1. tantalum tungsten selenide (Ta₃WSe₈), V_Se× center (site 3 of 4) in a sheet, calculated in a cell of 36 atoms: r²SCAN+SOC density of states within about 0.4 eV of the Fermi level 0.391 states/eV per atom
2. Pd9Au2Ag (P4/mmm): DFT (PBEsol) density of states within about 0.4 eV of the Fermi level 1.240 states/eV per atom
3. intermetallic IrCo₆Pt (Pmmm), V_Co× center (site 3 of 3), calculated in a cell of 32 atoms: DFT (PBEsol) density of states within about 0.4 eV of the Fermi level 1.263 states/eV per atom, spin polarisation near the Fermi level -39.61 %, net spin moment of the cell 40.78 μB, largest spin moment on one atom 1.805 μB
4. titanium palladium germanide (TiPdGe) (P31m): HSE06 hybrid DFT density of states within about 0.4 eV of the Fermi level 0.346 states/eV per atom